Formula, Space group, Functional, Remark, Highest-frequency Γ mode without LO–TO splitting [1/cm]
ordered SnS0.2Se0.8, "C2/m, #12", PBEsol, without LO-TO splitting, 175
YCrPd6, "P4/mmm, #123", LDA, not the ground state; without LO-TO splitting, 224